DFT results

According to r2SCAN, YMn2PN [Cmcm] has a bulk modulus B$_{0}$ of 112 GPa.
According to r2SCAN, Tb$_{4}$Fe$_{3}$B$_{6}$ [C2/m, no. 12] has a DOS(E$_{F}$) of 0.28 per eV per atom.